First-principles data

When the reaction Si(NH2)2(NHSiH3)2 + H3PO4 → NH3 + Si(NH2)(NHSiH3)2(OP(O)(OH)2) in water (undissociated solutes at 1 mol L⁻¹ in pure water, no explicit solvent molecules) is calculated with DLPNO-CCSD(T)/CBS//B3LYP-D4 plus ωB97M-V/SMD solvation (remark: checked against only a few measurements), the Gibbs free energy of reaction at 25 °C is -70.6 kJ/mol. We ran DLPNO-CCSD(T)/CBS//B3LYP-D4 plus ωB97M-V/SMD solvation on the aqueous reaction H2O + SiH3(OSiH3) → SiH3(OH) + SiH3(OH) (undissociated solutes at 1 mol L⁻¹ in pure water, no explicit solvent molecules) (remark: checked against only a few measurements) and found that its Gibbs free energy of reaction at 25 °C is 8.7 kJ/mol. We ran DLPNO-CCSD(T)/CBS//B3LYP-D4 plus ωB97M-V/SMD solvation on the aqueous reaction HF + SiF3(NHSiH3) → SiF4 + SiH3(NH2) (undissociated molecules at 1 mol/L in pure water, no explicit solvent) (remark: checked against only a few measurements; the continuum hydrates HF too weakly) and found that its Gibbs free energy of reaction at 25 °C is -45.0 kJ/mol. When the aqueous reaction H2O + H12Si6 (SMILES [SiH2]1[SiH2][SiH2][SiH2][SiH2][SiH2]1) → SiH2(OH)(SiH2SiH2SiH2SiH2SiH3) (undissociated solutes at 1 mol L⁻¹ in pure water, no explicit solvent molecules) is calculated with ωB97M-V/SMD//B3LYP-D4 (remark: checked against only a few measurements), the Gibbs free energy of reaction at 25 °C is -40.9 kJ/mol and the ΔE_elec of reaction is -63.2 kJ/mol. We ran ωB97M-V/C-PCM//B3LYP-D4 on the aqueous reaction HF + C3H12O2Si3 (SMILES O[Si]1(O)C[SiH2]C[SiH2]C1) → SiF(OH)2(CH2SiH2CH2SiH2CH3) (undissociated molecules at 1 mol/L in pure water, no explicit solvent) (remark: checked against only a few measurements) and found that its Gibbs free energy of reaction at 25 °C is -107.3 kJ/mol. When the aqueous reaction CH3C(O)OOH + H15FOSi10 (SMILES O[Si]1(F)[SiH]2[SiH2][SiH]3[SiH2][SiH]([SiH2]2)[SiH2][SiH]1[SiH2]3) → CH3COOH + H15FO2Si10 (SMILES O[Si]1(F)O[SiH]2[SiH2][SiH]3[SiH2][SiH]([SiH2]2)[SiH2][SiH]1[SiH2]3) (undissociated solutes at 1 mol L⁻¹ in pure water, no explicit solvent molecules) is calculated with ωB97M-V/C-PCM//B3LYP-D4 (remark: checked against only a few measurements), the Gibbs free energy of reaction at 25 °C is -520.4 kJ/mol. When the formation of CH3COOH and Si(OH)(SiH3)3 from CH3C(O)OOH and SiH(SiH3)3 in aqueous solution (undissociated solutes at 1 mol L⁻¹ in pure water, no explicit solvent molecules) is calculated with DLPNO-CCSD(T)/CBS//B3LYP-D4 plus ωB97M-V/SMD solvation (remark: checked against only a few measurements), the Gibbs free energy of reaction at 25 °C is -402.4 kJ/mol. We ran DLPNO-CCSD(T)/CBS//B3LYP-D4 plus ωB97M-V/SMD solvation on the formation of SiCl(OH)(SiH3)2 and SiH4 from HCl and Si(OH)(SiH3)3 in aqueous solution (undissociated solutes at 1 mol L⁻¹ in pure water, no explicit solvent molecules) (remark: checked against only a few measurements) and found that its Gibbs free energy of reaction at 25 °C is -100.8 kJ/mol. We ran ωB97M-V/SMD//B3LYP-D4 on the aqueous H2O2 + Sn(OH)2(CH3)(OSn(OH)2(CH3)) reaction that gives Sn(OH)3(CH3) + Sn(OH)2(CH3)(OOH) (undissociated solutes at 1 mol L⁻¹ in pure water, no explicit solvent molecules) (remark: checked against only a few measurements) and found that its Gibbs free energy of reaction at 25 °C is -0.4 kJ/mol and its ΔE_elec of reaction is 26.3 kJ/mol. We ran ωB97M-V/SMD//B3LYP-D4 on the formation of H2O and SiH(SiH3)2(OSiH2OH) from H2O2 and SiH(SiH3)2(SiH2OH) in aqueous solution (undissociated solutes at 1 mol L⁻¹ in pure water, no explicit solvent molecules) (remark: checked against only a few measurements) and found that its Gibbs free energy of reaction at 25 °C is -511.2 kJ/mol and its ΔE_elec of reaction is -528.2 kJ/mol. We ran ωB97M-V/SMD//B3LYP-D4 on the formation of CH3CH2OH and SiF(OH)3 from Si(OH)3(OCH2CH3) and HF in aqueous solution (undissociated solutes at 1 mol L⁻¹ in pure water, no explicit solvent molecules) (remark: checked against only a few measurements; the continuum hydrates HF too weakly) and found that its Gibbs free energy of reaction at 25 °C is -43.5 kJ/mol and its ΔE_elec of reaction is -38.3 kJ/mol. When the formation of Si(OH)3(ONH2) and SiH3(NH2) from NH2OH and Si(OH)3(NHSiH3) in aqueous solution (undissociated solutes at 1 mol L⁻¹ in pure water, no explicit solvent molecules) is calculated with LC-ωPBE-D3(BJ)/SMD//B3LYP-D4 (remark: checked against only a few measurements), the Gibbs free energy of reaction at 25 °C is -17.9 kJ/mol. We ran ωB97M-V/C-PCM//B3LYP-D4 on the reaction between CH3COOH and Si(CH3)(OSiH3)3 in aqueous solution giving Si(CH3)(OSiH3)2(OC(O)(CH3)) and SiH3(OH) (undissociated solutes at 1 mol L⁻¹ in pure water, no explicit solvent molecules) (remark: checked against only a few measurements) and found that its Gibbs free energy of reaction at 25 °C is 25.1 kJ/mol. We ran r2SCAN-D4/SMD//B3LYP-D4 on the aqueous reaction NH3 + In(OH)2(OIn(OH)2(H2O))(H2O) → In(OH)2(NH2)(H2O) + In(OH)3(H2O) (undissociated molecules at 1 mol/L in pure water, no explicit solvent) (remark: checked against only a few measurements) and found that its Gibbs free energy of reaction at 25 °C is 3.2 kJ/mol. We ran r2SCAN-D4/SMD//B3LYP-D4 on the reaction H3PO4 + Ga(OH)2(NH2)(H2O) → NH3 + P(O)(OH)2(OGa(OH)2(H2O)) in water (undissociated solutes at 1 mol L⁻¹ in pure water, no explicit solvent molecules) (remark: checked against only a few measurements) and found that its Gibbs free energy of reaction at 25 °C is 3.5 kJ/mol. When the reaction SiF2(NH2)(NHSiH3) + H3PO4 → SiH3(NH2) + SiF2(NH2)(OP(O)(OH)2) in water (undissociated solutes at 1 mol L⁻¹ in pure water, no explicit solvent molecules) is calculated with LC-ωPBE-D3(BJ)/SMD//B3LYP-D4 (remark: checked against only a few measurements), the Gibbs free energy of reaction at 25 °C is -17.1 kJ/mol.